Simulation summary

Formula; Case; Functional; Remark; Result
amorphous InZnO_x (In/Zn = 2/1); "O atom (bonded to 2 In and 1 Zn; 3.41 Å from the defect) at an O vacancy with one H 2.7 Å away (charge -1; as H on metal; the missing O was bonded to 3 In and 1 Zn; the metals nearest to the vacant site are In at 1.5 Å, In at 2.1 Å, Zn at 2.2 Å, In at 2.4 Å and In at 3.7 Å)"; DFT (r2SCAN); "such values missed their lab check; a learned potential made the glass; it may ionize in a larger cell; metals trap two of the electrons, and in HSE06 such forms are almost never as stable as charge +1"; "quadrupole coupling C_Q of ¹⁷O 4.63 MHz; field-gradient asymmetry η 0.12"
O vacancy capturing one H in amorphous In-Al-O (In:Al = 2:1); mean value over the sites; r2SCAN + transition-state theory; "a learned potential made the glass; not checked against measurements; in r2SCAN it would probably ionise first at some sites"; "log10 of the lowest-barrier hop's rate per second (charge +1, H moves among the metals, at 100 °C) -3.4; log10 of the lowest-barrier hop's rate per second (charge +1, H moves among the metals, at 250 °C) 1.3; log10 of the lowest-barrier hop's rate per second (charge +1, H moves among the metals, at 400 °C) 4.0"